Calculations on a cobalt atom occupying an indium lattice site (CoIn) in monoclinic BiInS3 (space group P2_1/m) with r²SCAN+rVV10 with HSE06 band edges yield a transition level ε(2+/3+) measured from the VBM of 0.14 eV, a transition level ε(2+/3+) measured down from the CBM of 1.83 eV, a transition level ε(0/2+) measured from the VBM of 0.40 eV, a transition level ε(0/2+) measured down from the CBM of 1.57 eV, a transition level ε(−/0) measured from the VBM of 1.04 eV and a transition level ε(−/0) measured down from the CBM of 0.93 eV.